Calculated properties

Task: estimate the r²SCAN result for cesium calcium magnesium fluoride (Cs₄CaMg₃F₁₂) (No. 166).
Answer: Vzz at the Ca nucleus 1.13 ×10²¹ V/m², η of the EFG at Ca 0.00, magnitude of e²qQ/h at the Ca site 1.11 MHz and highest zero-field quadrupole resonance frequency of the Ca nuclei 0.238 MHz

Q: What does r²SCAN give for Ba₆PtRu₂O₁₂Cl₂ (No. 164)?
A: The Vzz at the Ru nucleus is 0.105 ×10²¹ V/m², the η of the EFG at Ru is 0.99, the magnitude of e²qQ/h at the Ru site is 1.17 MHz, the highest zero-field quadrupole resonance frequency of the Ru nuclei is 0.311 MHz, the Vzz at the Cl nucleus is -0.40 ×10²¹ V/m² and the η of the EFG at Cl is 0.03.

Task: estimate the r²SCAN result for intermetallic Pt₂InBi (No. 187).
Answer: Vzz at the In nucleus 8.13 ×10²¹ V/m², η of the EFG at In 0.00, magnitude of e²qQ/h at the In site 152 MHz, highest zero-field quadrupole resonance frequency of the In nuclei 25.3 MHz, Vzz at the Bi nucleus 9.32 ×10²¹ V/m² and η of the EFG at Bi 0.00

Q: What does r²SCAN give for calcium palladium tin silicide (Ca₂Pd₄SnSi₃) (No. 115)?
A: The Vzz at the Ca nucleus is 1.08 ×10²¹ V/m², the η of the EFG at Ca is 0.13, the magnitude of e²qQ/h at the Ca site is 1.06 MHz, the highest zero-field quadrupole resonance frequency of the Ca nuclei is 0.227 MHz, the Vzz at the Sn nucleus is -16.5 ×10²¹ V/m² and the η of the EFG at Sn is 0.00.